{"compound": "Sr4IrAu", "space_group": "P4/mmm", "method": "LAK", "density of states within about 0.2 eV of the Fermi level [states/eV per atom]": 0.189}
{"compound": "W3Ti", "space_group": "Ama2", "method": "rMS-RPBEl", "remark": "doubtful", "density of states within about 0.2 eV of the Fermi level [states/eV per atom]": 0.899}
{"compound": "RhPdO2", "space_group": "R-3m", "system": "-3% uniaxial strain along [11-20], other dimensions held", "method": "OFR2", "density of states within about 0.2 eV of the Fermi level [states/eV per atom]": 0.147, "energy relative to the unstrained cell [meV/atom]": 8.418, "uniaxial stress, positive in tension [GPa]": -7.555}
{"compound": "ZrHfPt", "space_group": "P4/nmm", "method": "DFT (r2SCAN)", "density of states within about 0.2 eV of the Fermi level [states/eV per atom]": 0.508}
{"compound": "BaGeO", "space_group": "R-3m", "method": "DFT (PBEsol)", "density of states within about 0.2 eV of the Fermi level [states/eV per atom]": 0.391, "shear modulus (Hill average) [GPa]": 13.04, "Young's modulus (Hill average) [GPa]": 33.73, "elastic constant C11 [GPa]": 84.40, "elastic constant C12 [GPa]": 44.49, "elastic constant C13 [GPa]": 6.96}
{"compound": "MoPt2-type WPt2", "method": "BLYP", "density of states within about 0.2 eV of the Fermi level [states/eV per atom]": 0.621, "mean Fermi velocity [10⁵ m/s]": 5.073}
{"compound": "MgSc3O", "space_group": "Pm-3m", "method": "r²SCAN+rVV10", "density of states within about 0.2 eV of the Fermi level [states/eV per atom]": 0.513}
{"compound": "Ta2ZnGa3", "space_group": "R-3m", "method": "DFT (r2SCAN)", "density of states within about 0.2 eV of the Fermi level [states/eV per atom]": 0.218, "Drude plasma energy (mean over directions) [eV]": 4.357, "Drude plasma energy (in the basal plane) [eV]": 4.437, "Drude plasma energy (along c) [eV]": 4.192, "resistivity times mean free path, ρλ (mean over directions) [10⁻¹⁶ Ω m²]": 20.30, "resistivity times mean free path, ρλ (in the basal plane) [10⁻¹⁶ Ω m²]": 19.81}
{"compound": "SrPb2Bi", "space_group": "P4/mmm", "system": "-0.8% isotropic strain within the (110) plane", "method": "hybrid DFT (HSE06)", "density of states within about 0.2 eV of the Fermi level [states/eV per atom]": 0.513, "mean Fermi velocity [10⁵ m/s]": 6.608, "energy relative to the unstrained cell [meV/atom]": 0.913, "mean in-plane stress, positive in tension [GPa]": -0.561}
{"compound": "1T-silicon ditelluride", "method": "SCAN+rVV10", "density of states within about 0.2 eV of the Fermi level [states/eV per atom]": 0.412, "mean Fermi velocity [10⁵ m/s]": 5.475}
{"compound": "Ti3Mn", "space_group": "Immm", "method": "hybrid DFT (HSE06)", "density of states within about 0.2 eV of the Fermi level [states/eV per atom]": 0.445, "mean Fermi velocity [10⁵ m/s]": 4.218}
{"compound": "La3ZnCd2", "space_group": "P4/mmm", "system": "on the lattice of La3ZnIn2", "method": "DFT (PBEsol)", "density of states within about 0.2 eV of the Fermi level [states/eV per atom]": 1.074, "Drude plasma energy (mean over directions) [eV]": 3.658, "Drude plasma energy (in the basal plane) [eV]": 3.683, "Drude plasma energy (along c) [eV]": 3.609, "resistivity times mean free path, ρλ (mean over directions) [10⁻¹⁶ Ω m²]": 15.70, "resistivity times mean free path, ρλ (in the basal plane) [10⁻¹⁶ Ω m²]": 14.93}
{"compound": "orthorhombic nickel monogermanide", "system": "-0.8% isotropic strain within the (010) plane", "method": "hybrid DFT (HSE06)", "density of states within about 0.2 eV of the Fermi level [states/eV per atom]": 0.186, "energy relative to the unstrained cell [meV/atom]": 1.157, "mean in-plane stress, positive in tension [GPa]": -1.796}
{"compound": "Hf4AsC2S", "space_group": "P-6m2", "system": "on the lattice of Hf4AuC2S", "method": "DFT (r2SCAN)", "density of states within about 0.2 eV of the Fermi level [states/eV per atom]": 0.279}
{"compound": "TiNbGaAl", "space_group": "Pmmm", "system": "+2% biaxial strain in the (100) plane, other dimensions held", "method": "vdW-DF3-opt2", "density of states within about 0.2 eV of the Fermi level [states/eV per atom]": 0.562, "mean Fermi velocity [10⁵ m/s]": 4.760, "energy relative to the unstrained cell [meV/atom]": 10.45, "mean in-plane stress, positive in tension [GPa]": 5.342}
{"compound": "CaLa2Ga3", "space_group": "P4/mmm", "system": "uniaxial [001] strain of -1.2%", "method": "BEEF-vdW", "density of states within about 0.2 eV of the Fermi level [states/eV per atom]": 0.768, "energy relative to the unstrained cell [meV/atom]": 0.219, "uniaxial stress, positive in tension [GPa]": -0.428}